* ZnCd3Sn2O8 [Pm]: PBEsol (remark: doubtful: the cell and its end members may not have kept one structure) ΔH_mix relative to Cd2SnO4 (Pbam) and Zn2SnO4 (Pbam) 27.47 meV atom⁻¹